Calculated properties

We ran PET-OMat-S+D3(BJ) (machine-learned potential) on Ruddlesden-Popper strontium orthotitanate (strained +1.5% in shear between [110] and [001]) and found that its energy relative to the unstrained cell is 0.720 meV/atom and its shear stress is 1.105 GPa.

We ran TM on monoclinic ZrPtSn2S8 (C2/m) and found that its mean electron mass is 0.41 m_e.

We ran PBEsol on Mg2Gd3In (Cmmm) and found that its lattice constant a is 5.283 Å, its lattice constant b is 15.88 Å, its lattice constant c is 3.809 Å, its density is 6.598 g/cm³ and its mean distance to the nearest neighbour is 3.240 Å.

When tetragonal Sr4PBiSe (I4mm) is calculated with vdW-DF-cx (remark: doubtful: the gap is so narrow that the bands may be inverted), the hole mass (harmonic mean over directions) is 0.469 m_e.

When tetragonal Cs3FeO4 (I4/mmm) is calculated with r2SCAN, the energy of formation is -1.39 eV/atom.

We ran PBEsol on TaTi3C4 (Pm-3m) and found that its density of states within about 0.2 eV of the Fermi level is 0.220 states/eV per atom, its shear modulus (Hill average) is 205.5 GPa, its Young's modulus (Hill average) is 498.6 GPa, its elastic constant C11 is 599.3 GPa, its elastic constant C12 is 134.8 GPa and its elastic constant C44 is 189.4 GPa.

We ran AM05+U+SOC on tetragonal CaMnSb2 (P4/nmm) ((001) biaxial strain, ε = +3%) and found that its largest spin moment on one atom is 4.424 μB and its largest orbital moment on one atom, in size is 0.018 μB.

We ran HSE12 on tetragonal MgCuP (P4/nmm) and found that its calculated band gap is 0.86 eV.